low-cristobalite SiO₂(101) (single-silanol coverage: 4.9 nm⁻²), band of the Si-O stretch of OH bonded to Hf and Si (one mode per cell) at the reacting site before the step O-HfCl(OH)2* + H2O → O-Hf(OH)3* + HCl (earlier: HfCl4 binds at O-H and loses Cl as HCl, then H2O replaces the grafted group's Cl with OH, releasing HCl (twice)), 1.6 nm² cell / rev-vdW-DF2 (remark: such values missed their lab check in r2SCAN+rVV10) / harmonic frequency ω: 807 1/cm